With r2SCAN, we obtain for the (11-26) facet of rhombohedral OZr3 (R-3c) a work function of 3.24 eV.
Calculations on the (010) facet of orthorhombic Ba3In (Pnma) with r2SCAN yield a work function of 2.29 eV.
With r2SCAN, we obtain for the (214) facet of tetragonal Au4Ba3La (P4/mmm) a work function of 2.44 eV.
Calculations on the (110) facet of orthorhombic CaSn5Sr2 (Cmcm) with r2SCAN yield a work function of 3.25 eV.